Computed values

## 2H-SiC (P63mc), started as wurtzite
PBE+D3(BJ) results
theoretical band gap: 2.27 eV
observed: band gap 3.2 eV (2H)